Computed values

| crystal | case | functional | remark | F-Nb ICOHP (avg.), added F attached to 2 Nb [eV] | ICOBI-derived mean bond order of F–Nb bonds formed by added F having 2 Nb in the first coordination shell |
|---|---|---|---|---|---|
| initially clean (100) surface of NbN after 7.7 N per nm² have each been replaced by 3 F | 0.78 nm² cell | r²SCAN+rVV10 | a rebuilt layer, which a real surface needn't reach; from a provisional projection; r2SCAN+rVV10's magnetism here may be an artefact; the slab may be too thin | -3.35 | 0.38 |